First-principles data

HSE06 on r²SCAN geometries predicts that a Zn atom (bonded to 4 O; 3.90 Å from the defect) at interstitial H (charge +1; as a hydroxyl; nearest metals Ga at 2.6 Å, Zn at 2.7 Å, In at 2.7 Å, In at 3.0 Å and In at 3.0 Å) in amorphous InGaZnO4 (cooled at 270 K/ps) (remark: such values missed their lab check; a learned potential made the glass; includes a lasting rearrangement of the glass) has a nuclear quadrupole coupling constant C_Q of ⁶⁷Zn of 23.9 MHz.